{"formula": "SrAu2Sn2(100)", "sg": "P4/nmm", "case": "9.3 Å thick film", "xc": "PET-OMat-S (machine-learned potential)", "surface energy γ [J/m²]": 0.5}
{"formula": "BaAu3Ge(100)", "sg": "I4mm", "case": "7.1 Å thick film", "xc": "r2SCAN", "calculated energy gap [eV]": 0.0}
{"formula": "Ti6RhCu(100)", "sg": "I4/mmm", "case": "4.3 Å thick film", "xc": "HISS", "DOS within ~0.2 eV of EF [states/eV per atom]": 0.709}
{"formula": "Ti2PtAl3(10-10)", "sg": "P63/mmc", "case": "13.4 Å thick film", "xc": "HSE06", "calculated energy gap [eV]": 0.0}